Calculated properties

| Compound | Space group | Theory | Calculated direct gap Eg,dir [eV] |
|---|---|---|---|
| NaClF2 | P63/mmc | evGW0@PBEsol | 7.203 |